DFT results

Q: What does PET-MAD-S 1.6 (machine-learned potential) give for Ag2 F5 In1 (No. 71) (remark: doubtful: the cell is unstable against strain in DFT)?
A: The bulk modulus K is 60 GPa.

Task: estimate the r2SCAN result for Ga1 H4 Rb1 (No. 216) (-0.5% biaxial strain in the (111) plane).
Answer: minimum optical phonon frequency ω$_{min}$ at the Γ point (imaginary modes negative) 14.48 cm⁻¹, mean electronic dielectric constant ε$_{∞}$ 2.527, zero-frequency electronic refractive index (directional average) 1.589 and double refraction (n$_{e}$ − n$_{o}$) 0.000

Q: What does HSE06 give for ω-Nb (P6/mmm) (remark: without LO-TO splitting)?
A: The maximum zone-center phonon frequency (no LO-TO splitting) is 203 cm⁻¹.

Task: estimate the PBEsol result for Cu3 O4 Sr1 (No. 65) (remark: doubtful).
Answer: minimum optical phonon frequency ω$_{min}$ at the Γ point (imaginary modes negative) 123.3 cm⁻¹